First-principles data

formula; space group; case; functional; remark; result
Sc4CS3 (100) surface; I4/mmm, tetragonal; d_slab = 10.1 Å; HISS; doubtful: it includes the strain energy of another functional's geometry; specific surface energy 0.6 J m-2
Sr4Mg4GaSiSn2; Pm, monoclinic; -; hybrid DFT (HSE06); doubtful; alloy formation enthalpy from the P21/m parent compounds Sr2Mg2SiSn and Sr2Mg2GaSn -0.544 meV/atom
Mn2CoAl; F-43m, cubic; -; SOGGA11; doubtful; max. atomic spin moment m_s 2.494 Bohr magnetons
CaMgSn6; P4/mmm, tetragonal; hafnium dopant on a calcium site (Hf_Ca), 1-in-4 replacement; DFT (r2SCAN); -; energy of substitution 1.5 eV
NbCoCuIn; F-43m, cubic; ruthenium dopant on a cobalt site (Ru_Co), 1-in-8 replacement; rVV10; doubtful: it includes the strain energy of another functional's geometry; energy of substitution 0.1 eV
La2NiO4; Cmce; -; N12; doubtful: it includes the strain energy of another functional's geometry; formation energy -2.6 eV atom⁻¹
Pt4Cu3Sn; I4/mmm, tetragonal; -; SevenNet-0 (machine-learned potential); -; compression modulus 193 GPa
LaAu2In2 (100) surface; I4/mmm, tetragonal; d_slab = 6.5 Å; DFT (r2SCAN); -; "average distance from each atom to its closest neighbor 2.839 Å; film thickness measured between the outermost atomic centers 4.762 Å; smallest interatomic separation 2.682 Å"
ordered Sn0.5Ge0.5Te; Pm, monoclinic; neutral germanium antisite on the tin site (Ge_Sn) (site 2 of 2), 32-site supercell; DFT (LDA); -; "calculated largest spacing between adjacent energy levels near the Fermi level 0.223 eV; calculated highest occupied to lowest unoccupied eigenvalue gap 0.223 eV"
Ti3Te4; C2/m; (110) surface, 7.1 Å film; DFT (LDA); -; E_vac − E_F 4.6 eV
Fe3Sn; -; (10-10)-oriented film, about 9 Å thick, with gallium in place of the outermost tin; PBEsol+DMFT; -; "maximum PM-phase persistent d-shell moment 2.328 Bohr magnetons; maximum instantaneous local moment of a d shell 2.633 Bohr magnetons"
Pt3GaO8; R-3m, rhombohedral; germanium dopant on a gallium site (Ge_Ga), 1-in-4 replacement; rVV10; -; energy of substitution -0.6 eV